First-principles data

Crystal & Symmetry & Case & measured & Method & Remark & Result \\
\hline
AlGaZnO$_4$ & R3m, #160 & - & - & CHGNet 0.3.0 (machine-learned potential) & - & lowest zone-center optical phonon frequency (negative if imaginary) 99.01 cm⁻¹ \\
cubic ZrN & - & under 7.5 GPa pressure & - & SevenNet-l3i5 (machine-learned potential) & without LO-TO splitting & highest optical phonon frequency at Γ 491 cm⁻¹ \\
Sr$_2$PbSnF$_8$ & P4mm, #99 & cell parameters taken from Ba$_2$PbSnF$_8$ & - & HSE06@PBE & - & computed band gap 4.45 eV \\
LaOBiTe$_2$ & P4/nmm, #129 & - & - & PBE+D3(BJ) & without LO-TO splitting & highest optical phonon frequency at Γ 407 cm⁻¹ \\
Mo$_3$VTe$_8$ & P$\bar{6}$m2, #187 & - & - & LDA & - & maximum site-projected spin moment 0.800 μB \\
ScInO3 & R32 & +1% uniaxial strain along [1-100] & - & vdW-DF-cx & - & computed smallest valence-to-conduction band gap at the same k-point 3.089 eV \\
VTiO$_4$ & Cmmm, #65 & cell parameters taken from ZrTiO$_4$ & - & GGA-PBEsol & - & average nearest-neighbour interatomic distance 2.000 Å; average V-site bond length (6 nearest neighbors) 2.009 Å \\
Sr$_2$ScTaO$_6$ & P4/mmm, #123 & - & - & GGA-PBE & - & density ρ 6.045 g cm⁻³; average nearest-neighbour interatomic distance 2.150 Å; a 4.071 Å; unit-cell edge length c 8.239 Å; average Ta-site bond length (6 nearest neighbors) 2.009 Å \\
B1 TlCl & - & - & TlCl (Pm-3m): electronic permittivity 5, refractive index 2.193 (single crystal) & GGA-PBE & - & mean high-frequency relative permittivity 4.052; long-wavelength refractive index n$_∞$ averaged over polarisation directions 2.013; extraordinary minus ordinary refractive index 0.000 \\
2H-MoTe$_2$ & - & - & - & r2SCAN+rVV10 & - & hole effective mass (harmonic mean over directions) 1.348 m_e \\
Ni$_3$Ga$_2$Sb$_2$ & C2/m, #12 & - & - & GGA-PBE & - & shortest Ga–neighbor distance in the first coordination shell 2.408 Å; maximum first-shell Ga–neighbour separation r$_{max}$ 2.492 Å \\
AlB$_3$N$_4$ & Imm2, #44 & under 0.5 GPa pressure & - & GFN1-xTB (tight binding) & doubtful: it relaxed to a cell whose proportions differ from the given one's by over 8% & V/N 11.0 Å³ per atom \\